DFT results

Compound & Theory & Remark & Formation energy relative to CH$_4$(g), H$_2$O(g) and H$_2$(g) [eV] \\
\hline
CHCHCO/Ni(111) & r²SCAN+rVV10//rev-vdW-DF2 & the same calculation in rev-vdW-DF2 missed its lab check & 3.98 \\